Q: What does TASK on r2SCAN geometries give for W-substituted In2O3 (Ia-3, 3.12% of In atoms replaced, dopant density 9.5×10²⁰ cm⁻³) (ordered array of neutral impurities, 6 nearest-neighbor O, pure host's r2SCAN lattice, local symmetry 2, spin-orbit coupling neglected) (remark: not checked against measurements; another form is close in energy, and other methods may prefer it)?
A: The rms electron–defect scattering matrix element of the dopant multiplied by supercell volume Ω, for q = 0.62 Å⁻¹ at 1.21 eV from the conduction band edge is 46 eV Å³.

Q: What does RPBE-D3//r2SCAN+rVV10 give for CF2 adsorbed on bare hexagonal La2O3(0001) (coverage 0.83 per nm², intact) (remark: not checked against measurements; at best metastable, as a reacted form is lower in r2SCAN+rVV10)?
A: The ΔE_ads (negative means binding) is -1.36 eV.

Task: estimate the r2SCAN+rVV10 result for the reaction Si-Si + H2O → Si-OH + H-Si of one molecule with one Si-Si bond in hydrogenated amorphous silicon, with 10% H (modelled as H12Si108) (at one 2.34 Å bond picked as typical, with the attacked Si bonded to 4 Si, and the leaving Si to 4 Si at angles of 106°, 106° and 109° to the bond, in the product) (remark: a learned potential made the glass; other bonds change too).
Answer: separation between the attacked Si and the departing Si 3.06 Å, d(Si–O) between the attacked atom and the O from the molecule 1.77 Å, r(O_mol···H_transferred) 2.29 Å and distance between the leaving Si and the transferred H 1.56 Å

Task: estimate the r²SCAN result for fluorine substituting for oxygen in amorphous InGaZnO4 generated with a cooling rate of 3 K/ps (O site, originally CN = 3 with r(O–Ga) = 1.89, 1.89, 1.92 Å, E_C − E_F = 0, w.r.t. ½F2 and ½O2) (remark: a learned potential made the glass; not checked against measurements; one site in one model; in a larger cell the conduction band may take its electrons; includes a lasting rearrangement of the glass).
Answer: energy required to form the defect in charge state -1 0.45 eV

Q: What does transition-state theory on rev-vdW-DF2//r2SCAN+rVV10 give for tetrakis(dimethylamido)hafnium adsorbed on a full inhibitor layer of p-toluidine (bound by toluidine → C7H8N* + ½ H2; 2.0 per nm²) on bare (110) face of tungsten (A = 1.48 nm², P = 10 Pa) (remark: not checked against measurements; with estimated vibrations)?
A: The log10 θ_mol,eq (fractional, non-reactive) at 250 °C is -8.2.

Task: estimate the rev-vdW-DF2 result for *CH3CHCHC → *CH2CHCHC + *H over Ni(111) (remark: not checked against measurements).
Answer: energy change of the surface reaction, each species adsorbed on its own -0.34 eV

Q: What does r2SCAN on HSE06 geometries give for Zr on Si's site next to a vacancy of Si in α-quartz SiO2 [P3221] (charge -1, spin 1/2, about C1 symmetry, nucleus: Zr with 6 O at 1.96 to 2.42 Å, part of the defect, 2.42 Å from the atom with the most spin) (remark: the isotropic part lacks core polarization; in a test radical the isotropic part was over 25% off the all-electron value)?
A: The anisotropic component (A∥ − A_iso)/2 of the ⁹¹Zr hyperfine tensor is 0.39 MHz.

Task: estimate the ωB97M-V/SMD//B3LYP-D4 with no outer waters result for the aqueous conversion of [Sn(NH3)(OH)(H2O)3]⁺ (roughly square pyramidal, singlet) to [Sn(NH3)(OH)(H2O)2]⁺ (seesaw, singlet) (water gained or lost referenced to the liquid) (remark: not checked against measurements).
Answer: standard Gibbs free energy change at 25 °C -16.3 kJ mol⁻¹

Q: What does harmonic transition-state theory on r2SCAN+rVV10//rev-vdW-DF2 give for the surface reaction cyclo[C(CHCH)CH(O)CHCHCHCH](ads) → cyclo[C(CHC)CH(O)CHCHCHCH](ads) + H(ads) on Ru(10-11) (remark: the same calculation in rev-vdW-DF2 missed its lab check on barriers)?
A: The log10(k_1/s⁻¹), forward step, T = 200 °C is 9.5, the log10(k_1/s⁻¹), forward step, T = 300 °C is 10.2, the log10(k_1/s⁻¹), forward step, T = 400 °C is 10.7 and the log10(k_rev/s⁻¹) at 300 °C, per site at unit coverages is 5.0.

Q: What does ωB97M-V//ωB97X-D3(BJ) give for the gas-phase dissociative electron attachment e⁻ + Ti(C5Me5) → Ti⁻ + C5Me5 (remark: not checked against measurements; a ground state's spin is unsure)?
A: The thermodynamic threshold (T = 0 K) is 3.08 eV.

Task: estimate the RPBE-D3//r2SCAN+rVV10 result for N2H4/chlorinated rutile-TiO2(110) (Cl_t 2.6 nm⁻², Cl_br 2.6 nm⁻²) (molecularly adsorbed at 0.87 per nm²) (remark: not checked against measurements; depends on the slab's thickness).
Answer: ΔE_ads (negative means binding) -1.91 eV

Task: estimate the r2SCAN + defect scattering theory result for a Re substitutional on Co (ReCo) in cobalt silicide (CoSi) [P213, no. 198] (remark: not checked against measurements; only the initial slope, as a whole at.% may add far less; it's magnetic in only some functionals).
Answer: dilute-limit defect resistivity per at.% 744 μΩ cm per at.%

Task: estimate the GGA-PBEsol result for the polar Pca2₁ phase of Hf0.5Zr0.5O2 with 6.25 cat.% Ca and compensating vacancies on 3.12% of O sites (Hf15Zr15Ca2O62 SQS (one configuration), (001) film, in-plane strain +2% biaxial, single domain, long axis labelled 1, polarization axis labelled 3 with its sense taken from the fluorite parent) (remark: not checked against measurements).
Answer: elastic constant C44 74 GPa, elastic constant C55 58 GPa and elastic constant C66 84 GPa

Q: What does CCSD(T)//PBE0-D3(BJ) give for the gas-phase reaction SbF3 + H2O → SbF2(OH) + HF (remark: not checked against measurements; the barrier from the reactants' complex may be much higher)?
A: The single-step enthalpy barrier at 298 K from separated reactants is 31.6 kJ mol⁻¹.

Task: estimate the B2GP-PLYP-D3(BJ)//ωB97X-D3(BJ) result for the gas-phase dissociative ionization e⁻ + Hhfac → CF3C(OH)CHCO⁺ + CF3 + 2 e⁻ (parent molecule: hexafluoroacetylacetone (enol)) (remark: this method's mean absolute error is over its lab check's limit).
Answer: thermodynamic threshold (T = 0 K) 10.50 eV

Task: estimate the B2GP-PLYP-D3(BJ)//ωB97X-D3(BJ) result for the ionizing electron–molecule collision e + Al(SH) → SH + Al⁺ + 2e in the gas phase (remark: not checked against measurements).
Answer: thermodynamic threshold (T = 0 K) 9.74 eV

Q: What does HSE06 (relaxed in HSE06) give for oxygen vacancy in amorphous In–Ga–Zn–O (In:Ga:Zn = 1:3:6) (remark: a learned potential made the glass; not checked against measurements)?
A: The σ_Em,LR over samples, from the deepest site, q = +2 is 0.31 eV.

Task: estimate the ωB97M-V without VV10//ωB97X-D3(BJ) result for gaseous Ge(iPr)Cl3 (name: trichloro(isopropyl)germane).
Answer: μ 3.11 D

Q: What does r2SCAN+rVV10 give for the band of the antisymmetric Si-H stretch of SiH2 bonded to Cl and Ge (one mode per cell) at the reacting site after the step SiH2Cl2(g) → SiH2Cl* + Cl* (at two bonded surface atoms (bare Ge and bare Ge)) on Si(110) surface with all other sites capped by H (1.3 nm² surface cell) (remark: not checked against measurements; this method's intensities are noisy on Si and Ge, and weak ones by twofold or more; the product may have lower forms)?
A: The I_IR per cell (E ⊥ surface) is 0.0 km/mol.

Task: estimate the r2SCAN+rVV10 result for one Hf atom on suspended single-layer 1H-MoSe2 containing one Mo vacancy (as-landed position, N_sheet = 80 with PBC).
Answer: HOMO level, with the atom-side vacuum level as zero -4.46 eV and lowest unoccupied molecular orbital (LUMO) energy with respect to the vacuum on the atom's side of the sheet -4.17 eV

Q: What does ωB97M-V/C-PCM//B3LYP-D4 with no outer waters and a literature proton hydration energy give for C2H3O3⁻ = C2H2O3²⁻ + H⁺ in water (ligand, in any protonation state: glycolate) (remark: the same calculation in ωB97M-V/SMD missed its lab check)?
A: The −log K_a at 25 °C is 32.9.

Q: What does harmonic transition-state theory on rev-vdW-DF2 give for *PF2O → *PF2 + *O over Mo(110) (remark: this method missed its lab check on barriers)?
A: The log10(k_1/s⁻¹), forward step, T = 200 °C is 7.8, the log10(k_1/s⁻¹), forward step, T = 300 °C is 8.8, the log10(k_1/s⁻¹), forward step, T = 400 °C is 9.4 and the log10(k_rev/s⁻¹) at 300 °C, per site at unit coverages is 0.8.

Q: What does TASK on r2SCAN+rVV10 geometries give for a tetragonal P4mm BaTiO3(001) ferroelectric capacitor with Pt(001) electrodes under short-circuit boundary conditions (21 cation planes thick, ending in TiO2, fcc Pt strained to fit the film, abrupt single-domain model) (remark: the same calculation in r2SCAN+rVV10 missed its lab check; carriers spilled into the film in r2SCAN+rVV10, so barriers and fields reflect a pinned band edge, not the interface; includes any change in the interface's bonding)?
A: The electron barrier with polarization pointing away from the electrode minus that with it pointing toward the electrode is 0.75 eV.

Task: estimate the r2SCAN+rVV10 result for one Sc adatom on unsupported graphene with a double vacancy whose 4 dangling bonds are each capped by one H (at the global minimum of the potential energy surface).
Answer: out-of-plane distance from the center plane of the sheet 0.93 Å, q_Bader(Sc) 1.67 e and shortest Sc–C distance d_min 2.26 Å